Q: What does GW (G₀W₀@r²SCAN) give for Cs3SF (Pm-3m)?
A: The theoretical smallest direct gap is 3.799 eV.

Task: estimate the HSE06 hybrid DFT result for GaIn3Sr2O8 (R-3m).
Answer: theoretical smallest direct gap 3.283 eV

Q: What does r2SCAN meta-GGA give for AuCuO (P21/m)?
A: The theoretical smallest direct gap is 0.354 eV.

Q: What does r²SCAN0 give for C7H4BrNO (P21)?
A: The theoretical smallest direct gap is 4.476 eV.

Task: estimate the B1WC result for C8H9NOS (P-1) (at 1.5 GPa).
Answer: theoretical smallest direct gap 4.417 eV

In experiments on Ga2O3 (R-3c), the smallest direct gap is 5.3 eV (α (corundum)).
Q: What does GW (G₀W₀@PBEsol) give for alpha-Ga2O3?
A: The theoretical smallest direct gap is 4.795 eV.

Q: What does GLLB-SC give for CH3Cl3Sn (Pnma) (at 2 GPa)?
A: The theoretical smallest direct gap is 5.872 eV.

Task: estimate the DD-r²SCANH result for ZnCa3O4 (Amm2).
Answer: theoretical smallest direct gap 5.178 eV and median energy of the optical transitions 11.14 eV

Q: What does PBE0 give for TiSi3O8 (P2/m) ((001) biaxial strain, ε = +1.5%)?
A: The theoretical smallest direct gap is 3.599 eV.

In experiments on unstrained Y2O3 (Ia-3), the band gap is 5.5 eV.
Q: What does HSE06 hybrid DFT give for Y2O3 (Pbca) (in the In2O3 lattice)?
A: The theoretical smallest direct gap is 6.462 eV.

Q: What does mBJ give for Al2In2PbSrTe8 (P422)?
A: The theoretical smallest direct gap is 1.472 eV.

Task: estimate the LDA (VWN) result for SrCsH3 (Pm-3m) (-1% [001] uniaxial strain).
Answer: theoretical smallest direct gap 2.373 eV

Q: What does revPBE0 give for SnHf2S4Se2 (P-3m1)?
A: The theoretical smallest direct gap is 2.437 eV.

Q: What does HSE06 hybrid DFT give for La2TiN2Te2 (I4/mmm)?
A: The theoretical smallest direct gap is 0.472 eV.

Task: estimate the GW (G₀W₀@HSE06) result for Pd2TeSeO6 (Cm) (-1% [010] uniaxial strain).
Answer: theoretical smallest direct gap 2.990 eV

Q: What does N12-SX give for a sheet of Ge2SeTe (-1.5% biaxial strain in its plane) (remark: doubtful: it relaxed to a cell whose proportions differ from the given one's by over 8%)?
A: The theoretical smallest direct gap is 1.148 eV, the energy relative to the unstrained cell is 3.836 meV/atom and the mean in-plane stress, positive in tension is -0.768 N/m.

In the lab, In0.5Ga0.5P (alloy, F-43m) shows a band gap of 1.9 eV (298 K, direct, random alloy (disordered Ga/In)).
Task: estimate the BEEF-vdW result for ordered In0.5Ga0.5P (P3m1).
Answer: theoretical smallest direct gap 0.498 eV

Q: What does DSH give for SrPtF6 (Fm-3m) (+3% biaxial strain in the (001) plane)?
A: The theoretical smallest direct gap is 9.244 eV.

Task: estimate the DFT (PBEsol) result for Cs2CaPb2Te4 (C2/m).
Answer: theoretical smallest direct gap 0.799 eV

Task: estimate the HSE06 hybrid DFT result for CSi5 (R32) ((0001) biaxial strain, ε = -0.5%).
Answer: theoretical smallest direct gap 1.456 eV, energy relative to the unstrained cell 0.804 meV/atom and mean in-plane stress, positive in tension -1.591 GPa

Task: estimate the RS-DDH result for Li4SiGeS6 (Cm).
Answer: theoretical smallest direct gap 2.908 eV

Q: What does MS-PBEl give for C4H4Cl2HgN2 (C2/c)?
A: The theoretical smallest direct gap is 2.667 eV.

Task: estimate the rSCAN result for AlLaF6 (Fm-3m) (+2% uniaxial deformation along [110], cell otherwise fixed).
Answer: theoretical smallest direct gap 7.113 eV

Q: What does HSE06 hybrid DFT give for Pb4SbBr5 (C2/m) (in the Ba4SbBr5 lattice)?
A: The theoretical smallest direct gap is 0.933 eV and the hole mass (harmonic mean over directions) is 0.388 m_e.

Q: What does r²SCAN+rVV10 give for Sr2PbB3P3O15 (C2) (+3% uniaxial strain along [100])?
A: The theoretical smallest direct gap is 5.633 eV.

Task: estimate the PBEsol+D3(BJ) result for C10H2F4O2S (P-1) (at 4 GPa).
Answer: theoretical smallest direct gap 2.913 eV

Task: estimate the HSE06 hybrid DFT result for Mg5SnSe4Te2 (P3m1).
Answer: theoretical smallest direct gap 2.032 eV

Task: estimate the HSE06 hybrid DFT result for Ga5InP4Sb2 (Pmm2).
Answer: theoretical smallest direct gap 1.019 eV

Task: estimate the SCAN+rVV10 result for Li2Si3O7 (Pbcm).
Answer: theoretical smallest direct gap 5.909 eV

Q: What does r2SCAN meta-GGA give for BiLiCa (P4/nmm)?
A: The theoretical smallest direct gap is 1.144 eV.

Q: What does GW (G₀W₀@PBE) give for MgZrO3 (P4mm)?
A: The theoretical smallest direct gap is 3.812 eV.

Task: estimate the MN12-SX result for MgK2Cl2I2 (I4/mmm) (at 2 GPa).
Answer: theoretical smallest direct gap 5.094 eV and median energy of the optical transitions 9.369 eV